formula; system; method; remark; result
reaction Si3H8* → SiH3SiH2SiH2* + H* on Si-terminated CoSi2(111) precovered with 1.8 PF3 per nm²; supercell area of 1.12 nm²; rev-vdW-DF2; -; "length of the breaking Si-H bond in the transition state 1.80 Å; abs(ν_imag) at the TS, rigid slab 640 cm^-1; total net Bader charge of the adsorbed species in the TS geometry -0.21 e; zero-point vibrational energy correction to the forward reaction barrier -0.06 eV"
the reaction Si3H8* → SiH3SiH2SiH2* + H* on Si-terminated tetragonal MoSi2(112) precovered with 2.4 (CH3)3CN per nm²; 1.65 nm² cell; rev-vdW-DF2; -; "length of the breaking Si-H bond in the transition state 1.64 Å; abs(ν_imag) at the TS, rigid slab 206 cm^-1; total net Bader charge of the adsorbed species in the TS geometry -0.28 e; zero-point vibrational energy correction to the forward reaction barrier -0.06 eV"
reaction Si3H8* → SiH3SiH2SiH2* + H* on Si-terminated IrSi(011) (axes b < a < c) precovered with 8.9 Cl per nm²; supercell area of 1.57 nm²; rev-vdW-DF2; "the saddle has no imaginary mode on a rigid slab; DFT didn't follow the whole path"; "length of the breaking Si-H bond in the transition state 1.57 Å; total net Bader charge of the adsorbed species in the TS geometry 0.19 e; zero-point vibrational energy correction to the forward reaction barrier 0.01 eV"